{"compound": "Ta3B4", "space_group": "Immm", "system": "Hf substituting for Ta (7-fold site), 1 in 15", "method": "HSE06", "DOS within ~0.4 eV of E_F [states/eV per atom]": 0.219}
{"compound": "Cr3 N8 W5", "space_group": "P3m1", "system": "C-for-N substitution (C_N) (site 1 of 8), doped with 12.5% carbon", "method": "r2SCAN", "DOS within ~0.4 eV of E_F [states/eV per atom]": 0.429, "spin polarization around the Fermi energy [%]": 10.67, "total spin moment m_s of the cell [μB]": 5.695, "largest on-site spin moment [μB]": 1.817}
{"compound": "O5 P1 Pd1 Sr1", "space_group": "C2/c", "method": "LDA", "DOS within ~0.4 eV of E_F [states/eV per atom]": 0.498}
{"compound": "hP16-tungsten triboride", "system": "neutral native W interstitial (Wᵢ), 48-site supercell", "method": "r2SCAN+SOC", "DOS within ~0.4 eV of E_F [states/eV per atom]": 0.220}
{"compound": "Au1 Ga1 Ti1 Zn1", "space_group": "P1̄", "method": "PBEsol", "DOS within ~0.4 eV of E_F [states/eV per atom]": 0.585, "G_VRH [GPa]": 60.72, "Young's modulus E in the Hill approximation [GPa]": 158.4, "Poisson's ratio ν_H in the Hill approximation": 0.305, "aggregate compressional wave velocity V_P [km/s]": 4.587, "aggregate shear-wave velocity V_S [km/s]": 2.430}
{"compound": "Ir1 Li2 Si3", "space_group": "P6₃/mmc", "system": "neutral N interstitial defect (Nᵢ), 36-site supercell", "method": "PBEsol", "DOS within ~0.4 eV of E_F [states/eV per atom]": 0.272}
{"compound": "Al4 Ca2 Ge1 Pd3", "space_group": "P4̄m2", "system": "Si-for-Al substitution (Si_Al) (site 3 of 3), doped with 25% silicon", "method": "HSE06", "DOS within ~0.4 eV of E_F [states/eV per atom]": 0.367}
{"compound": "Ge7 V10", "space_group": "P3̄1m", "method": "optPBE-vdW", "DOS within ~0.4 eV of E_F [states/eV per atom]": 0.817}
{"compound": "Sc1 Zr4", "space_group": "C2/m", "system": "Ti-for-Zr substitution (Ti_Zr), substituted fraction x = 1/24", "method": "PBEsol", "DOS within ~0.4 eV of E_F [states/eV per atom]": 1.406}
{"compound": "TaNb2Al", "space_group": "P4/mmm", "system": "Zr substituting for Ta, 1 in 8", "method": "r2SCAN+rVV10", "DOS within ~0.4 eV of E_F [states/eV per atom]": 0.667}
{"compound": "C1 Ga1 Zr2", "space_group": "R3m", "system": "Ge-for-Ga substitution (Ge_Ga), substituted fraction x = 1/7", "method": "HSE06", "DOS within ~0.4 eV of E_F [states/eV per atom]": 0.279}
{"compound": "Ag2Al", "space_group": "Cm", "method": "OFR2", "DOS within ~0.4 eV of E_F [states/eV per atom]": 0.275}
{"compound": "Zr4GaSnC2", "space_group": "P-6m2", "system": "neutral Zr-on-Ga antisite, 32-atom cell", "method": "HSE06", "DOS within ~0.4 eV of E_F [states/eV per atom]": 0.355}
{"compound": "C3 Mo2 Ti2", "space_group": "R3̄m", "system": "N-for-C substitution (N_C) (next to 6 Ti), substituted fraction x = 1/12", "method": "mBEEF", "DOS within ~0.4 eV of E_F [states/eV per atom]": 0.298}
{"compound": "Co3 Fe4 Ni1", "space_group": "R3̄m", "system": "neutral vacancy on the Ni sublattice (V_Ni), 32-site supercell", "method": "PBEsol", "DOS within ~0.4 eV of E_F [states/eV per atom]": 0.921, "spin polarization around the Fermi energy [%]": -65.73, "total spin moment m_s of the cell [μB]": 66.3, "largest on-site spin moment [μB]": 2.796}
{"compound": "Hf3 S4 Te2", "space_group": "C2/m", "system": "Nb-for-Hf substitution (Nb_Hf) (5-fold site), substituted fraction x = 1/9", "method": "rev-vdW-DF2", "DOS within ~0.4 eV of E_F [states/eV per atom]": 0.282}